HfTi₃N₂ [Amm2], (120) surface plane by r²SCAN+rVV10 => γ_surf 2.63 J/m²
Cu₉Al₂₇As₁₇PSe₁₈ [Pmm2], (001) surface plane by DFT-r2SCAN (remark: may be polar) => γ_surf 0.89 J/m²
Sr₃MgTiO₆ [R3̄c], (112̄0) surface plane by DFT-r2SCAN => γ_surf 1.11 J/m²
scandium digermanide [Cmcm], (150) surface plane by DFT-PBEsol => γ_surf 1.25 J/m²
Ba₂Pd₉Sb₃ [C2/c], (101̄) surface plane by DFT-PBEsol => γ_surf 0.83 J/m²
MnCo₃B₄ [Pm], (012) surface plane by DFT-r2SCAN => γ_surf 2.04 J/m²
CaPb(BO₃)₂ [R3̄], (101̄4) surface plane by DFT-r2SCAN => γ_surf 0.78 J/m²
CaSnO3 [Pnma], (100) surface by DFT-r2SCAN => γ_surf 1.44 J/m²
Sr₂Pt₃ [R3̄m], (0001) surface plane by DFT-r2SCAN => γ_surf 0.48 J/m²
Sc3Fe7B2 [R-3m], (02-21) surface by DFT-r2SCAN => γ_surf 2.34 J/m²
CuCrAs₂S₆ [C2], (001) surface plane by r²SCAN+rVV10 => γ_surf 0.16 J/m²
Mg₂CdZnS₄ [I4̄2m], (103) surface plane by r²SCAN+rVV10 => γ_surf 0.86 J/m²